Calculated properties

Crystal, System, Functional, Remark, Shift in adsorption energy vs. the clean surface (positive if weaker) [eV]
HCO on Ru(101̄5) with preadsorbed ethylbenzene (1.8 molecules/nm²), "1.69 nm² cell, PhEt: ethylbenzene", RPBE//rev-vdW-DF2, the same calculation in rev-vdW-DF2 missed its lab check on clean surfaces; the clean surface's cell may differ in width, -0.11